[TASK] an As vacancy near the interface of HfO2 on In-terminated InAs(001), 8.1 Å into the InAs from interface 1, the upper cation-terminated (001) face of InAs against HfO2, at a site bonded to 4 In (remark: one site in one model; the same calculation in HSE06 missed its lab check): +1/-1 trap level above the InAs valence band edge = 0.49 eV